Computed values

Within r2SCAN, for its lowest face, TlAsTeO6 in P-31c is found to have an E_surf of 0.18 J/m^2 and an ionization potential of the surface of 6.51 eV.

Within r2SCAN+rVV10, for its lowest face, Sr4Hf3SiB8O24 in #2 is found to have an E_surf of 0.91 J/m^2 and an ionization potential of the surface of 6.13 eV.

the scandium hafnium nitride Sc8Hf2N9 in #166 was studied in r2SCAN, for its lowest face, where its E_surf equals 1.41 J/m^2 and its work function equals 3.04 eV.

Within r2SCAN+rVV10, for its lowest face, Ca3C16Br2 in #166 is found to have an E_surf of 0.26 J/m^2 and a work function of 2.85 eV.